Simulation summary

We ran r²SCAN+rVV10 on r²SCAN geometries on an extra Ta atom in organosilicate glass (SiCOH) with CH2 as a quarter of its bridges (charge +2, Fermi level at mid-gap, mean over cells' lowest sites) (remark: not checked against measurements; the glass is a bond-switching model) and found that its heat of solution relative to bulk Ta is 5.70 eV and its insertion energy relative to an isolated Ta atom is -2.61 eV.
When Ni_B in TaB2 in P6/mmm, #191 is calculated with RPBE on r²SCAN geometries (remark: not checked against measurements), the defect formation energy of dissolved Ni, chemical potentials fixed by bulk Ni and bulk B is -0.50 eV.
We ran optB86b-vdW on r²SCAN geometries on Si_C in HfC in Fm-3m, #225 (remark: not checked against measurements) and found that its heat of solution of silicon (references: bulk Si, diamond-phase carbon) is 3.16 eV.
When an extra Ge atom in amorphous Cu50Zr50 (relaxed from the largest voids, mean over sites) is calculated with PBEsol on r²SCAN geometries (remark: not checked against measurements; a learned potential made the glass), the heat of solution relative to bulk Ge is -1.02 eV.
We ran r²SCAN+rVV10 on one He atom in vitreous In2O3 (lowest-energy interstitial site of one cell, centre 2.16 Å from the nearest pristine host atom, shortest contact with the host He···O 2.27 Å) (remark: not checked against measurements; a learned potential made the glass) and found that its dissolution energy (referenced to the free gas, negative if favorable) is 0.45 eV and its change in zero-point energy on dissolution is 0.06 eV.
We ran DFT (r2SCAN) on In_i in VN in P-6m2, #187 (remark: not checked against measurements; a structure wasn't relaxed in its final electronic state; it pushes an atom of V off its site) and found that its heat of solution of In from bulk indium is 15.66 eV.
When V interstitial in a-Si3N4 (defect charge +4, E_F at mid-gap, mean over cells (lowest-energy site in each)) is calculated with PBEsol on r²SCAN geometries (remark: not checked against measurements; a learned potential made the glass; charge or spin leaves the guest in some cells; the guest binds to a flaw of the glass in some cells; this method may prefer other sites), the heat of solution relative to bulk V is 4.54 eV and the insertion energy relative to an isolated V atom is -1.43 eV.
When an extra Ni atom in amorphous ZrO2 (charge +3, Fermi level at mid-gap, mean over cells' lowest sites) is calculated with HSE06 on r²SCAN geometries (remark: not checked against measurements; a learned potential made the glass), the insertion energy relative to an isolated Ni atom is -2.78 eV.
When Pt on Rh's site in RhSi in Pnma (rich limits set by the pure elements or spontaneous vacancies, ignoring other compounds) is calculated with RPBE on r²SCAN geometries (remark: not checked against measurements), the solution energy of Pt under Rh-rich conditions, relative to bulk Pt is 0.17 eV and the solution energy of Pt under Si-rich conditions, relative to bulk Pt is -1.41 eV.
When Co interstitial in a-Ta3N5 (defect charge +1, E_F at mid-gap, mean over cells (lowest-energy site in each)) is calculated with HSE06 on r²SCAN geometries (remark: not checked against measurements; a learned potential made the glass; the glass settled further in some cells), the insertion energy relative to an isolated Co atom is -4.33 eV.
When helium trapped by the gold vacancy in AuAl2 in Fm-3m, #225 (He coordinated by 8 Al and 5 Au, vacancy formation energy included, He referenced to He gas and removed Au to elemental Au) is calculated with r²SCAN+rVV10 on rescaled r²SCAN geometries (remark: not checked against measurements; a site further from the vacancy may bind it more), the dissolution energy neglecting zero-point vibrations is 4.20 eV and the solution energy with zero-point vibrational energy (ZPVE) evaluated at the r2SCAN level is 4.29 eV.
When C_i in WSi2 in I4/mmm, #139 (energetically preferred site, relative to C in diamond) is calculated with RPBE on rescaled r²SCAN geometries (remark: not checked against measurements), the dissolution energy neglecting zero-point vibrations is 4.31 eV.
When Mn interstitial in a-Si3N4 (defect charge +3, E_F at mid-gap, mean over cells (lowest-energy site in each)) is calculated with r²SCAN+rVV10 on r²SCAN geometries (remark: not checked against measurements; a learned potential made the glass; charge or spin leaves the guest in some cells; the guest binds to a flaw of the glass in some cells; the glass settled further in some cells), the heat of solution relative to bulk Mn is 2.62 eV and the insertion energy relative to an isolated Mn atom is -0.83 eV.
When an added tungsten atom in borosilicate glass with B:Si = 4:15 (net charge 0, mean of per-cell minimum-energy sites) is calculated with r²SCAN+rVV10 on r²SCAN geometries (remark: not checked against measurements; the glass is a bond-switching model), the heat of solution relative to bulk W is 5.39 eV and the insertion energy relative to an isolated W atom is -2.96 eV.
When one O atom captured by the V monovacancy in VSi2 in P6222, #180 (vacancy creation plus O insertion beside 3 Si, H2O dissociating to supply O and give off H2, removed V at the pure element's chemical potential) is calculated with r²SCAN+rVV10 on rescaled r²SCAN geometries (remark: not checked against measurements), the dissolution energy neglecting zero-point vibrations is 4.08 eV and the solution energy with zero-point vibrational energy (ZPVE) evaluated at the r2SCAN level is 3.86 eV.
When an interstitial Ru impurity in hydrogenated silicon carbonitride dielectric (amorphous SiCN:H, [H] = 21 at.%) (net charge 0, mean of per-cell minimum-energy sites) is calculated with PBEsol on r²SCAN geometries (remark: not checked against measurements; the glass is a bond-switching model; charge or spin leaves the guest in some cells; an electronic state is unsure; the guest binds to a flaw of the glass in some cells; the glass settled further in some cells; this method may prefer other sites), the heat of solution relative to bulk Ru is 0.88 eV.